DFT results

## Mo(110), with half a layer of O in threefold hollows (2×1), surface Mo atom (bonded to H, O and 10 Mo, and to Br of the adsorbate; 1.1 Å below the adsorbate-free surface's top heavy atom) beside reacted HBr (split into Br (on Mo) and H (on Mo)), coverage 0.89 per nm²
PBEsol ΔSCF on r2SCAN+rVV10 geometries results
remark: other products may be lower
Mo 3d5/2 BE (vs. EF, one-point calibration to experiment): 228.20 eV
Mo 3d5/2 BE shift from the substrate signal: 0.30 eV